W-Mo-Re compound WMo$_{2}$Re (P4/mmm, #123) / r2SCAN / volume per atom: 16 Å^3/atom
Gd-Mn-Co compound Gd$_{2}$MnCo$_{2}$ (Immm, #71) / PBEsol / volume per atom: 17 Å^3/atom
Ti-Cu-Ag-Al compound Ti$_{4}$CuAgAl$_{6}$ (C2/m, #12) / EAM (force field) (remark: doubtful: it relaxed to a cell whose proportions differ from the given one's by over 8%) / volume per atom: 17 Å^3/atom
lead zinc sulfide Pb$_{3}$Zn$_{2}$S$_{5}$ (R$\bar{3}$m, #166) / PBEsol / volume per atom: 21 Å^3/atom
SrHOI (P6$_{3}$mc, #186), at a pressure of 1.5 GPa / r2SCAN / volume per atom: 22 Å^3/atom
Ba2ErBiO6 (Fm-3m) / LDA+U / volume per atom: 15 Å^3/atom
lanthanum bismuth antimonide La$_{2}$BiSb$_{2}$ (Immm, #71) / HSE06 / volume per atom: 32 Å^3/atom
molybdenum vanadium carbide Mo$_{2}$VC$_{2}$ (R$\bar{3}$m, #166) / LDA / volume per atom: 11 Å^3/atom